Simulation summary

When Pt on Si's site with added H near the interface of HfO2/SiO2 on Si0.75Ge0.25(001) strained to Si (3.1 Å into the Si0.75Ge0.25 from interface 1, the upper (001) face of Si0.75Ge0.25 against SiO2) is calculated with TASK (remark: one site in one model; not checked against measurements), the thermodynamic charge transition level ε(0/-1) referenced to the Si0.75Ge0.25 valence band maximum is 0.14 eV.

We ran PBEsol ΔSCF on r2SCAN geometries on Ti on Si's site next to interstitial O in 4H-SiC (P63mc) (4H polytype, charge -2, on the Si site with 4 C at 1.88 to 1.89 Å, atom: C with 3 Si at 1.82 to 1.90 Å and 1 Ti at 2.06 Å, 2.1 Å from the defect) (remark: such values missed their lab check) and found that its carbon 1s core-electron binding energy minus its value at the same site in the defect-free lattice is -1.61 eV and its C 1s core-level shift with respect to the site-averaged pristine bulk value is -1.63 eV.

When gas-phase protolytic ligand exchange between Ti(CH3)Cl3 and (CH3)3CNH2 forming Ti((CH3)3CNH)Cl3 and CH4 is calculated with PW6B95-D3(BJ)//ωB97X-D3(BJ) (remark: the same calculation in ωB97M-V missed its lab check on activation energies), the enthalpic barrier at 298 K from infinitely separated reactants along the singlet reaction path is 61.0 kJ/mol.

We ran rev-vdW-DF2 on the deposition of solid W from W(C6H6)2 vapor with release of 2 C6H6(g) (remark: this method missed its lab check, putting depositions too far uphill) and found that its ΔE_rxn (electronic) is -2.49 eV, its reaction free energy at 200 °C with each gas at 1 bar is -3.23 eV, its reaction free energy at 300 °C with each gas at 1 bar is -3.38 eV and its reaction free energy at 400 °C with each gas at 1 bar is -3.54 eV.

We ran r2SCAN on a Zn atom (bonded to 4 O; 2.86 Å from the defect) at an O vacancy with one H 4.2 Å away (charge -1; as H on metal; the missing O was bonded to 4 Zn; the metals nearest to the vacant site are Zn at 1.5 Å, Zn at 1.7 Å, In at 2.1 Å, Zn at 2.7 Å and Zn at 3.3 Å) in amorphous In-Ga-Zn oxide (In:Ga:Zn = 1:1:4) (remark: not checked against measurements; a learned potential made the glass; it may ionize in a larger cell; metals trap two of the electrons, and in HSE06 such forms are almost never as stable as charge +1; without the cell's charged background, about 0.2 eV higher per unit of positive charge; with the core hole its sign may differ) and found that its Zn 1s binding energy shift without final-state effects, relative to the Zn average in the defect-free film is -0.09 eV and its initial-state zinc 1s core-electron binding energy minus that of the same atom without the defect is -0.02 eV.

We ran G0W0@ωB97X-D3(BJ)//ωB97X-D3(BJ) on gaseous GaMe(SMe) (name: (methanethiolato)(methyl)gallium) (remark: not checked against measurements) and found that its ionization energy of occupied level 7, counted from the highest, degenerate levels grouped is 13.3 eV, its ionization energy of occupied level 8, counted from the highest, degenerate levels grouped is 13.8 eV, its ionization energy of occupied level 9, counted from the highest, degenerate levels grouped is 14.2 eV, its ionization energy of occupied level 10, counted from the highest, degenerate levels grouped is 14.9 eV, its ionization energy of occupied level 11, counted from the highest, degenerate levels grouped is 19.9 eV and its ionization energy of occupied level 12, counted from the highest, degenerate levels grouped is 22.2 eV.

We ran PBEsol on HSE06 geometries on the C-Y pair (C_N–Y_Al) in AlN (aluminum nitride) (0 charge state, S = 1/2, near-C3v symmetry) and found that its spin population summed over all Al atoms is 0.05 electrons, its spin population summed over all C atoms is 0.64 electrons, its spin population summed over all N atoms is 0.21 electrons and its spin population summed over all Y atoms is 0.10 electrons.

When gaseous Mg(EtCp) (name: (ethylcyclopentadienyl)magnesium) is calculated with binary-encounter-Bethe (BEB) theory on G0W0 levels//ωB97X-D3(BJ) (remark: not checked against measurements), the electron-impact TICS at 8 eV is 0.422 Å², the electron-impact TICS at 10 eV is 1.71 Å², the electron-impact TICS at 12 eV is 3.01 Å², the electron-impact TICS at 15 eV is 5.59 Å², the electron-impact TICS at 20 eV is 10.2 Å² and the electron-impact TICS at 30 eV is 16.4 Å².

We ran optB86b-vdW on r2SCAN geometries on Zr on Ta's site in TaN (P-62m) (the lowest of the inequivalent sites, rich limits set by the pure elements or spontaneous vacancies, ignoring other compounds) (remark: not checked against measurements; may not be converged with the cell's size) and found that its heat of solution of bulk zirconium at the Ta-rich limit is -1.43 eV and its heat of solution of bulk zirconium at the N-rich limit is -4.11 eV.

We ran PBE0-D3(BJ) on r2SCAN+rVV10 geometries on the reaction Se-Se + H2 → Se-H + H-Se of one molecule with one Se-Se bond in vitreous GeSe2 (at one 2.41 Å bond picked for a low transition state, with the attacked Se bonded to 1 Ge and 1 Se, and the leaving Se to 1 Se and 1 Ge at an angle of 96° to the bond) (remark: the same calculation in r2SCAN+rVV10 missed its lab check on reaction energies; a learned potential made the glass; other bonds change too) and found that its reaction energy ΔE referenced to the isolated molecule and the bare glass, negative if favorable is -0.20 eV.

When the reaction Si-Si + CH3OH → Si-OCH3 + H-Si of one molecule with one Si-Si bond in a-SiC:H (42 at.% H, Si40C44H60) (selected typical bond: 2.47 Å, target Si coordination: 3 C and 1 Si, leaving Si coordination: 3 C and 1 Si, angles to the bond at the leaving atom: 101°, 110°, 119°) is calculated with r2SCAN+rVV10 (remark: this method missed its lab check on reaction energies; the glass is a bond-switching model), the ΔGr (T = 25 °C, pi = 1 bar for every gas) is 1.09 eV, the ΔGr (T = 400 °C, pi = 1 bar for every gas) is 1.87 eV and the ΔGr (T = 900 °C, pi = 1 bar for every gas) is 2.87 eV.

When Sn(C2H4NO2)(OH)4⁻ (aq) (octahedral, singlet, ligand bound by 1 amine N and 1 carboxyl O; ligand, in any protonation state: glycinate) is calculated with B3LYP-D4/C-PCM with no outer waters, the Sn–O(carboxyl) bond length is 2.191 Å, the tin–amine nitrogen bond length is 2.274 Å, the length of the shortest Sn–OH bond is 2.045 Å and the greatest tin–oxygen distance to coordinated OH⁻ is 2.058 Å.

We ran HSE06 on r2SCAN geometries on a Zn atom (bonded to 4 O; 3.73 Å from the defect) at an O vacancy (charge 0; the missing O was bonded to 4 Zn; nearest metals Zn at 1.6 Å, Zn at 1.7 Å, Zn at 1.7 Å, Zn at 2.0 Å and Zn at 3.1 Å) in amorphous Ga-Zn-O with Ga:Zn = 1:5 (remark: such values missed their lab check; a learned potential made the glass) and found that its electric quadrupole interaction constant C_Q(⁶⁷Zn) is 14.0 MHz.

We ran r2SCAN on HSE06 geometries on the La-H pair (La_Zr–H_i) in HfZrO4 (HZO) (Pc) (polar orthorhombic phase, Hf and Zr in alternate (001) planes, charge -1, spin 1/2, about C1 symmetry, nucleus: O with 2 Zr at 2.02 to 2.24 Å, 1 Hf at 2.09 Å and 1 H at 2.12 Å, 2.24 Å from the atom with the most spin) (remark: this charge is never the stable one) and found that its ¹⁷O NQCC is 1.75 MHz and its N↑ − N↓ in the atom's Voronoi cell is 0.046 electrons.

We ran harmonic transition-state theory on RPBE//rev-vdW-DF2 on SiClI3* → SiI3* + Cl* on the Ni/Si-terminated NiSi(010) surface (lattice parameters b < a < c) (remark: an adsorbate has partly split; it probably has a faster way to split; only an estimate, as no saddle converged; a reactant or product has no intact minimum) and found that its common logarithm of the rate constant of the back reaction in s⁻¹ per site, at 300 °C and unit coverages is 4.9.

We ran HSE06-D3(BJ)//r2SCAN+rVV10 with a ωB97M-V cluster correction on the etch step (*Si)SiF3 + Cl(g) → *Si• + SiClF3(g) (Cl• breaking the last Si-Si back bond; once the site has reacted with 2 F2) on F-terminated Si(111) with one F per top-layer Si atom (lateral cell area of 1.15 nm²) (remark: r2SCAN+rVV10 missed its lab check on barriers; an adsorbed atom starts beneath the surface; its electronic state is in doubt; semilocal DFT tends to lower or remove radicals' barriers; without the halogen atom's spin-orbit coupling) and found that its energy of the TS referenced to the separated reactants is 0.30 eV.